{"formula": "Ni5 Pd4", "sg": "No. 12", "xc": "r²SCAN", "bulk modulus K [GPa]": 179}
{"formula": "B1 Ni2", "sg": "No. 225", "case": "(100)-oriented surface, NM calculation", "xc": "r²SCAN", "work function φ [eV]": 5.4}
{"formula": "Hf1 O7 Ta2", "sg": "No. 8", "xc": "r²SCAN", "bulk modulus K [GPa]": 191}
{"formula": "Al1 N1", "sg": "No. 61", "xc": "r²SCAN", "bulk modulus K [GPa]": 197, "observed": "Al1 N1 (P63mc): bulk modulus 201 GPa (ceramic, hot pressed, 1% porosity)"}
{"formula": "Ga8 Hf1 Pt8 Ta7", "sg": "No. 216", "case": "neutral vacant Ga site (VGa)", "xc": "r²SCAN", "change in total cell magnetization due to one vacancy [μ_B]": 0.00}
{"formula": "N5 Nb1 Ti4", "sg": "No. 87", "xc": "r²SCAN", "volume [A^3/atom]": 10}
{"formula": "Cu1 In1 S1 Te1", "sg": "No. 24", "xc": "r2SCAN+rVV10", "volume [A^3/atom]": 25}
{"formula": "O4 Pt1 Zn2", "sg": "No. 91", "xc": "HSE", "ΔH_f [eV atom⁻¹]": -1.1}
{"formula": "Ho2Ge2O7", "sg": "P41212", "xc": "r²SCAN", "remark": "4f moments left out", "net magnetic moment μ [μB/atom]": 0.0}
{"formula": "Li3Zn4NbSe4S4", "sg": "P-4", "xc": "r²SCAN", "theoretical density [g/cm³]": 3.87, "E_compound − E_competing phases [meV atom⁻¹]": 90, "cohesive energy [eV atom⁻¹]": 3.45}
{"formula": "β-PdZn", "sg": "No. 123", "xc": "r2SCAN+rVV10", "bulk modulus K [GPa]": 170}
{"formula": "Cr1 O11 Ti4", "sg": "No. 11", "xc": "r2SCAN+rVV10", "volume [A^3/atom]": 11}
{"formula": "Cu1 O6 Ru1 Sr2", "sg": "No. 11", "xc": "r²SCAN", "ΔH_f [eV atom⁻¹]": -1.9}
{"formula": "B6 Ba6 Bi1 O18 Sc1", "sg": "No. 148", "xc": "HSE", "calculated energy gap [eV]": 5.3}
{"formula": "Mo3GaSi5", "sg": "C2", "xc": "r²SCAN", "ΔH_f [eV atom⁻¹]": -0.4}
{"formula": "Al3 C3 La1", "sg": "No. 194", "xc": "r²SCAN", "theoretical density [g/cm³]": 4.52, "E_compound − E_competing phases [meV atom⁻¹]": 49, "cohesive energy [eV atom⁻¹]": 5.63, "D(E_F) [per eV per atom]": 0.06}
{"formula": "C2 V1 Zr1", "sg": "No. 166", "case": "neutral vacant C site (Va_C)", "xc": "r²SCAN", "E_f(V_X) for the most electronegative element X [eV]": -0.16, "change in total cell magnetization due to one vacancy [μ_B]": 0.00}
{"formula": "Ni1 Pt1 Si2", "sg": "No. 11", "xc": "r²SCAN", "theoretical density [g/cm³]": 9.51, "E_compound − E_competing phases [meV atom⁻¹]": -7, "cohesive energy [eV atom⁻¹]": 5.51, "D(E_F) [per eV per atom]": 0.34}
{"formula": "CO2", "sg": "Pa-3", "xc": "r²SCAN", "high-frequency dielectric constant ε_∞ (r2SCAN)": 2.02}
{"formula": "Mn4 N5 Sc1", "sg": "No. 156", "case": "neutral vacant N site (VN)", "xc": "r²SCAN", "change in total cell magnetization due to one vacancy [μ_B]": 0.95}
{"formula": "Be2 Mg1 N2", "sg": "No. 194", "case": "(0001)-oriented surface", "xc": "r²SCAN", "surface formation energy [J m-2]": 1.4}
{"formula": "Ba1 I1 Pb1", "sg": "No. 166", "xc": "vdW-DF3-opt2", "volume [A^3/atom]": 45}
{"formula": "S5 Sn2 Tl2", "sg": "No. 15", "case": "(11-1)-oriented surface", "xc": "r2SCAN+rVV10", "ionization potential (IP) [eV]": 5.7}
{"formula": "Ba1 O6 Te1 Ti1", "sg": "No. 149", "xc": "r²SCAN", "net magnetic moment μ [μB/atom]": 0.0}
{"formula": "Ca1 O4 Ti2", "sg": "No. 63", "xc": "r2SCAN+U", "shear modulus of elasticity [GPa]": 98, "elastic modulus [GPa]": 247}
{"formula": "Bi1 Te1", "sg": "No. 166", "case": "wavelength: 633, thickness: 10", "xc": "r2SCAN, for the best-conducting or the mean polarisation", "remark": "above a zero of ε1 at 6.32 eV that is too damped to count", "lowest plasmon energy ħω_p (highest-conductivity or averaged polarization) [eV]": 16.30}
{"formula": "corundum-type Mg4Ta2O9", "xc": "r2SCANh", "calculated energy gap [eV]": 5.8}
{"formula": "SrLaYO4", "sg": "Pnma", "xc": "r²SCAN", "bulk modulus K [GPa]": 106}
{"formula": "ordered Mg0.2Zn0.8Te", "sg": "No. 82", "case": "(120)-oriented surface", "xc": "r2SCAN+rVV10", "surface formation energy [J m-2]": 0.4}
{"formula": "X1-La2SiO5", "xc": "r²SCAN", "optical dielectric constant": 3.63, "lowest optical phonon frequency at Γ [cm-1]": 83, "maximum phonon frequency ω_max at Γ (with NAC) [cm-1]": 1024}
{"formula": "Ga1 Ir2 Sb1 Ta2", "sg": "No. 122", "xc": "r2SCAN+rVV10", "volume [A^3/atom]": 19}
{"formula": "KBa4Sr3Bi3Te3", "sg": "R3", "xc": "r2SCAN+rVV10", "volume [A^3/atom]": 39}